Simulation summary

HSE06 ΔSCF on r²SCAN geometries run on melt-quenched amorphous InGaZnO4 (quench rate 270 K/ps), O atom (neighbours Ga at 1.84 Å (which has 4 O), In at 2.10 Å (5 O), In at 2.13 Å (6 O)), sample 8, generated by quenching, no defect introduced (remark: not checked against measurements; a learned potential made the glass) finished: ΔBE(O 1s) relative to the O mean in the defect-free film = 0.29 eV